hydrogen-covered silicon (001)-2×1 surface with its in-plane lattice parameter changed by −1.5%, reaction Si2H6(g) + H* → SiH3* + SiH4(g) (exchange with a surface group; the molecule's Si atom gives one of its own H atoms to the leaving group, and takes the surface's) at a surface Si atom, slab model with a 2.29 nm² lateral cell by HSE06-D3(BJ)//r²SCAN+rVV10 (remark: not checked against measurements) -> E$_{ads}$ before reaction (negative = bound) -0.51 eV, energy of reaction between isolated reactants and isolated products -0.39 eV, reaction energy excluding product desorption (separated reactants to adsorbed products) -0.60 eV, energy required to desorb the gaseous product 0.21 eV
α-cristobalite SiO2(101) with 4.9 single silanols per nm², reaction Hf-O-H* + Zr(NMe2)4 → Hf-O-Zr(NMe2)3* + HNMe2 (next cycle's ligand exchange; following O-H* + HfCl4 → O-HfCl3* + HCl and then O-HfCl3* + H2O → O-HfCl2(OH)* + HCl and then O-HfCl2(OH)* + H2O → O-HfCl(OH)2* + HCl and then O-HfCl(OH)2* + H2O → O-Hf(OH)3* + HCl; the grafted Hf is bonded to one O and one OH of the surface), 1.63 nm² cell by r²SCAN+rVV10 (remark: not checked against measurements) -> E$_{ads}$ before reaction (negative = bound) -2.20 eV, energy of reaction between isolated reactants and isolated products -1.62 eV, overall reaction energy at the best site found, separated reactants to separated products -1.76 eV, reaction energy excluding product desorption (separated reactants to adsorbed products) -3.00 eV, energy required to desorb the gaseous product 1.38 eV